{"formula": "tetragonal Ba₂In₅AlGa₂", "sg": "P4̄m2", "xc": "PET-OMAD-S (machine-learned potential)", "volume [Å³/atom]": 26.3}
{"formula": "rhombohedral CdCl₂", "sg": "R3̄m", "case": "2D sheet, 3 layers thick", "xc": "r2SCAN+D3(BJ)", "ionisation energy [eV]": 8.34}
{"formula": "monoclinic CuGaOS", "sg": "P2₁/c", "xc": "HSEsol", "theoretical minimum vertical band gap [eV]": 1.101}
{"formula": "orthorhombic Ca₃Ir₂Zn₃", "sg": "Cmcm", "case": "(001) facet, 7.4 Å thick film", "xc": "MACE-MPA-0 (machine-learned potential)", "surface energy per unit area [J m⁻²]": 0.74}
{"formula": "cubic Ta₃Sn", "sg": "Pm3̄n", "xc": "RPA@r2SCAN", "heat of formation [eV atom⁻¹]": -0.11}
{"formula": "tetragonal TaFe₄Al₃", "sg": "P4/mmm", "xc": "r2SCAN", "magnetization M [μB/atom]": 0.55}
{"formula": "trigonal CaMg₅P₄", "sg": "P3̄m1", "xc": "PBEsol", "electron effective mass m* [m0]": 0.41}
{"formula": "SrIn5", "sg": "P6/mmm", "case": "(10-10) surface, 9.0 Å film", "xc": "PBEsol", "vacuum work function [eV]": 3.88}
{"formula": "tetragonal ZrTi₃Ge₂", "sg": "I4mm", "case": "(100) facet, 7.4 Å thick film", "xc": "BEEF-vdW", "average DOS within approximately ±0.2 eV of the Fermi level [states/eV per atom]": 1.451}
{"formula": "AgH3NBr", "sg": "P21/m", "case": "(010) surface, 5.9 Å film", "xc": "r2SCAN+D3(BJ)-ATM", "electron affinity χ [eV]": 2.35}
{"formula": "hexagonal Ta₃NiS₆", "sg": "P6₃22", "xc": "PBEsol", "average DOS within approximately ±0.4 eV of the Fermi level [states/eV per atom]": 0.509, "spin polarization near the Fermi level [%]": 0.31, "largest local magnetic moment (spin contribution) [μ_B]": 0.678}
{"formula": "monoclinic BaYMnS₄", "sg": "P2₁/m", "case": "neutral antisite manganese on the yttrium sublattice, cell size N_atoms = 28", "xc": "r2SCAN", "average DOS within approximately ±0.4 eV of the Fermi level [states/eV per atom]": 0.262, "spin polarization near the Fermi level [%]": 95.92, "total spin moment per cell [μ_B]": 20, "largest local magnetic moment (spin contribution) [μ_B]": 4.253}
{"formula": "tetragonal TiPd₂", "sg": "I4/mmm", "case": "tantalum atom occupying a palladium lattice site, substituted fraction x = 1/18", "xc": "r2SCAN", "average DOS within approximately ±0.4 eV of the Fermi level [states/eV per atom]": 0.668}
{"formula": "hexagonal Ba₄Mg₂RhCu", "sg": "P6̄m2", "case": "neutral antisite magnesium on the copper sublattice, cell size N_atoms = 32", "xc": "PBEsol", "average DOS within approximately ±0.4 eV of the Fermi level [states/eV per atom]": 1.002}
{"formula": "LiSrP", "sg": "P-6m2", "case": "(11-20) surface, 10.6 Å film", "xc": "HSE06", "theoretical energy gap [eV]": 0.98}
{"formula": "orthorhombic SrLaAu₃", "sg": "Cmcm", "xc": "PBEsol", "lowest optical phonon frequency at Γ (imaginary shown as negative) [1/cm]": 26.73}
{"formula": "HfZr4Se10", "sg": "C2/m", "case": "neutral Se vacancy (site 3 of 5), 30-atom cell, from the pure elements", "xc": "LDA", "remark": "doubtful: it includes the strain energy of another functional's geometry", "defect formation enthalpy ΔHf [eV]": 3.27}
{"formula": "cubic Ni₃Si", "sg": "Pm3̄m", "case": "manganese atom occupying a silicon lattice site, substituted fraction x = 1/8", "xc": "HSE06", "remark": "doubtful", "substitutional energy [eV]": -0.28}
{"formula": "monoclinic AcHO₂", "sg": "P2₁", "xc": "rMGGAC", "remark": "doubtful", "mh* (harmonic average over directions) [m0]": 3.319}
{"formula": "hexagonal Mn₂Ge", "sg": "P6̄2m", "case": "(101̄0) facet, 22.3 Å thick film", "xc": "PBEsol", "average DOS within approximately ±0.2 eV of the Fermi level [states/eV per atom]": 0.690, "spin polarization near the Fermi level [%]": -6.46, "largest local magnetic moment (spin contribution) [μ_B]": 3.223}
{"formula": "FeCo4", "sg": "P-3m1", "xc": "PET-OMat-S (machine-learned potential)", "elastic stiffness c44 [GPa]": 53.17, "ν (Hill average)": 0.074, "longitudinal wave speed cL in a polycrystal [km/s]": 4.003, "transverse wave speed cT in a polycrystalline solid [km/s]": 2.715, "θD from elastic constants [K]": 397.1}
{"formula": "hexagonal GdGa₂", "sg": "P6/mmm", "xc": "HSEsol", "theoretical energy gap [eV]": 0.00}
{"formula": "monoclinic RbTlS", "sg": "C2/m", "case": "(110) facet, 8.4 Å thick film", "xc": "HSE06", "ionisation energy [eV]": 3.81}
{"formula": "rhombohedral ScGaN₂", "sg": "R3̄m", "case": "(101̄0) facet, 4.5 Å thick film", "xc": "HSE06", "theoretical minimum vertical band gap [eV]": 0.799}